Calculated properties

Calculations on FeCu<sub>5</sub>O<sub>8</sub> (P-1) with r2SCAN+U yield a magnetization M of 0.35 Bohr magnetons per atom.

With r2SCAN, we obtain for HgCo<sub>2</sub>Y<sub>6</sub> (Immm) a magnetization M of 0.00 Bohr magnetons per atom.

Calculations on WO<sub>3</sub> (R3c) with r2SCAN yield a magnetization M of 0.00 Bohr magnetons per atom.

Calculations on W<sub>4</sub>Nb<sub>5</sub> (I4/mmm) with r2SCAN yield a magnetization M of 0.00 Bohr magnetons per atom.

Calculations on Ca3Ga2P4 (C2/c) with r2SCAN+rVV10 yield a magnetization M of 0.00 Bohr magnetons per atom.

Calculations on Ba15CuSn8Te24 (P1) with HSEsol (remark: the magnetic order is undecided) yield a magnetization M of 0.02 Bohr magnetons per atom.

With r2SCAN+rVV10, we obtain for Dy2InTe (R-3m) (remark: 4f moments left out) a magnetization M of 0.00 Bohr magnetons per atom.

Calculations on PbSr<sub>3</sub>F<sub>8</sub> (I4/mmm) with r2SCAN+rVV10 yield a magnetization M of 0.00 Bohr magnetons per atom.

Calculations on Ga<sub>3</sub>Pd<sub>2</sub>Sr (P6/mmm) with r2SCAN yield a magnetization M of 0.00 Bohr magnetons per atom.

Calculations on Ir<sub>7</sub>Bi<sub>8</sub>SbO<sub>32</sub> (P1) with r2SCANh (remark: the magnetic order is undecided) yield a magnetization M of 0.04 Bohr magnetons per atom.

Calculations on CdTe (P6<sub>4</sub>22) with r2SCAN+rVV10 yield a magnetization M of 0.00 Bohr magnetons per atom.

With r2SCAN+rVV10, we obtain for ordered Ga<sub>0.25</sub>Al<sub>0.75</sub>N (Pm) a magnetization M of 0.00 Bohr magnetons per atom.

Calculations on MoMg<sub>3</sub>N<sub>4</sub> (Pmn2<sub>1</sub>) with HSE06 yield a magnetization M of 0.00 Bohr magnetons per atom.

Calculations on GdNiGe (Pnma) with r2SCAN yield a magnetization M of 0.00 Bohr magnetons per atom.

With r2SCANh, we obtain for Ca<sub>8</sub>Ge<sub>7</sub>PO<sub>24</sub> (P-1) a magnetization M of 0.00 Bohr magnetons per atom.

With r2SCAN, we obtain for V<sub>3</sub>NaO<sub>7</sub> (C2) a magnetization M of 0.18 Bohr magnetons per atom.

Calculations on CuCaBa<sub>4</sub>Si<sub>8</sub>B<sub>4</sub>O<sub>28</sub> (Fmm2) with PBE0 (remark: the magnetic order is undecided) yield a magnetization M of 0.02 Bohr magnetons per atom.

Calculations on Cu<sub>3</sub>RhSc<sub>4</sub> (Pmmm) with r2SCAN yield a magnetization M of 0.00 Bohr magnetons per atom.

Calculations on Zn<sub>3</sub>CdMg<sub>8</sub>Te<sub>12</sub> (P1) with r2SCAN+rVV10 yield a magnetization M of 0.00 Bohr magnetons per atom.

Calculations on KGe<sub>3</sub>As<sub>3</sub> (Pnma) with HSEsol yield a magnetization M of 0.00 Bohr magnetons per atom.

With r2SCAN, we obtain for GaAlSe3 (Cc) a magnetization M of 0.00 Bohr magnetons per atom.

With r2SCAN, we obtain for NaSi (C2/c) a magnetization M of 0.00 Bohr magnetons per atom.

With r2SCAN, we obtain for InAg<sub>5</sub>Y<sub>12</sub> (Immm) a magnetization M of 0.00 Bohr magnetons per atom.

With r2SCAN+U, we obtain for MoZnO<sub>4</sub> (P2/c) a magnetization M of 0.00 Bohr magnetons per atom.